Calculated properties

According to a mean-field microkinetic model on optB88-vdW//rev-vdW-DF2 (worse than guessing on published processes), thermal ALD of TiSi2 on Si/Ti-terminated C54-TiSi2(131) (axes a < b < c) from Ti(N(CH3)2)3Cp, then Si2Cl6, then H2 (doses: 10 Pa for 2 s then 100 Pa for 10 s then 100 Pa for 10 s, with 5 s purges) (remark: this model missed its lab check; the precursor already loosens a ligand as it lands; the model has no sink for the precursor's carbon, so any that stays limits growth; saturation is unsure, as dense layers rebuild the surface; no growth of TiSi2, with solid SiC favoured; that may be false, as this functional puts deposition too far uphill) has a net Si deposition per ALD cycle at 100 °C of 0.00 atoms/nm², a net Ti deposition per ALD cycle at 100 °C of 0.00 atoms/nm², a net Si deposition per ALD cycle at 200 °C of 0.00 atoms/nm² and a net Ti deposition per ALD cycle at 200 °C of 0.00 atoms/nm².